Computed values

Within harmonic transition-state theory on r2SCAN+rVV10//rev-vdW-DF2, the reaction Mo((CH3)3CN)(NH2)* → Mo((CH3)3CNH)(NH)* on Mo/N-terminated β-Mo2N(001) (remark: the same calculation in rev-vdW-DF2 missed its lab check on barriers; the program warned about an electronic state; a much lower path may exist) is found to have a 200 °C forward rate constant, log10(k/s⁻¹) of -14.6, a 300 °C forward rate constant, log10(k/s⁻¹) of -9.7 and a 400 °C forward rate constant, log10(k/s⁻¹) of -6.3. Within ωB97M-V//ωB97X-D3(BJ), the gas-phase DI process e⁻ + SiH2(NCO) → 2e⁻ + SiH2⁺ + NCO (remark: not checked against measurements) is found to have a thermochemical threshold at 0 K of 12.92 eV. Within RPBE on rescaled rev-vdW-DF2 geometries, Hf in place of one Ir atom 4.4 Å below the Ir(111) surface (remark: the same calculation in rev-vdW-DF2 missed its lab check on pure metals) is found to have an E_sub (Hf replacing Ir, solid Hf and Ir as references) of -2.35 eV. the gas-phase reaction AsH2(NH2) → AsH + NH3 was studied in transition-state theory on ωB97M-V//PBE0-D3(BJ) (remark: not checked against measurements; the products need a change of spin), where its log10(k∞/s⁻¹) at 200 °C equals -8.9, its log10(k∞/s⁻¹) at 300 °C equals -5.0 and its log10(k∞/s⁻¹) at 400 °C equals -2.2. Within optB88-vdW//rev-vdW-DF2, surface-bound Al(CH3)BrCl on aluminum-terminated Al3Ta(110) (remark: the same calculation in rev-vdW-DF2 missed its lab check) is found to have an adsorption energy E_ads (negative = bound) of -2.04 eV and a formation energy relative to Al(s), HBr(g), CH4(g), HCl(g) and H2(g) of -3.80 eV. Within r2SCAN ΔSCF, a nearest-neighbor V(O)–C(Si) pair in alpha-quartz O2Si (charge -2, atom: C with 2 O at 1.42 to 1.45 Å and 1 Si at 1.82 Å, part of the defect) (remark: such values missed their lab check) is found to have a C 1s core-level shift with respect to C_Si in the 0 charge state of -8.88 eV, an initial-state contribution to the C 1s core-level shift relative to substitutional C on the Si site in charge state 0 of -7.81 eV and a final-state component of the C 1s CLS (vs. C_Si with q = 0) of -1.07 eV. Within r2SCAN-D4//ωB97X-D3(BJ), the gas-phase ion-pair formation e⁻ + Mo(SiMe3)F5 → Mo(SiMe3)F4⁺ (rearranged) + F⁻ + e⁻ (remark: not checked against measurements; the neutral has a lower form) is found to have a thermochemical threshold at 0 K of 7.65 eV. A Ga atom (bonded to 4 O; 3.77 Å from the defect) (the lower in coupling of 2 such) at an O vacancy holding one H (charge -1; as H on metal; the missing O was bonded to 1 In and 2 Ga; nearest metals Ga at 1.4 Å, In at 1.9 Å, Ga at 2.1 Å, In at 3.4 Å and Ga at 3.5 Å) in amorphous In-Ga-Zn-O (In:Ga:Zn = 1:4:1) was studied in HSE06 on r2SCAN geometries (remark: such values missed their lab check; a learned potential made the glass; metals trap two of the electrons, and in HSE06 such forms are almost never as stable as charge +1), where its NQCC C_Q for Ga-71 equals 26.5 MHz.